{"formula": "Co2GaGe2", "sg": "P-3m1", "xc": "r2SCAN", "theoretical band gap [eV]": 0.00}
{"formula": "Ag8Mg3Ga4WF28", "sg": "Pm", "xc": "r2SCAN", "formation energy [eV/atom]": -2.40}
{"formula": "stannite CuZn2GaSe4", "case": "(110) slab", "xc": "HSE06, as a correction to r²SCAN+rVV10", "ionisation energy by HSE06 [eV]": 5.87, "electron affinity by HSE06 [eV]": 4.02}
{"formula": "Ba3InAs3", "sg": "Pnma", "case": "(102) slab", "xc": "r2SCAN", "remark": "perhaps lowered by a distortion", "surface energy [J/m2]": 0.48}
{"formula": "inverse spinel nickel ferrite", "sg": "Imma", "xc": "HSE06", "volume [Å³/atom]": 10.3}
{"formula": "BaMg10Al2", "sg": "Fmmm", "xc": "r2SCAN", "net magnetic moment [μB/atom]": 0.00}
{"formula": "Sc3ZrGe3", "sg": "R3c", "xc": "r2SCAN", "density [g/cm³]": 5.27, "energy above competing phases [meV/atom]": 43, "cohesive energy [eV/atom]": 5.08, "states at Fermi level [per eV per atom]": 0.70}
{"formula": "Ti2Mn3Si", "sg": "P63/mmc", "case": "(21-30) slab", "xc": "r2SCAN", "work function [eV]": 3.77}
{"formula": "Ag2CdSiSe2S2", "sg": "C2", "xc": "r²SCAN+rVV10", "density [g/cm³]": 5.12, "energy above competing phases [meV/atom]": 36, "cohesive energy [eV/atom]": 3.48}
{"formula": "Ca5Si2N6", "sg": "C2/m", "case": "H interstitial", "xc": "the study of a defect in DD-RSH-CAM (on r²SCAN+rVV10's structures)", "defect's acceptor level by DD-RSH-CAM, above the valence-band top [eV]": 2.59, "defect's deepest level by DD-RSH-CAM, from the nearer band edge [eV]": 1.82, "interstitial hydrogen's donor level below the conduction-band bottom, by DD-RSH-CAM [eV]": 1.82}
{"formula": "CaAl2Si2-type BaCd2As2", "xc": "r2SCAN", "formation energy [eV/atom]": -0.81}
{"formula": "wurtz-stannite Cu2MgSiSe4", "case": "(010) slab", "xc": "r2SCAN", "surface energy [J/m2]": 0.21}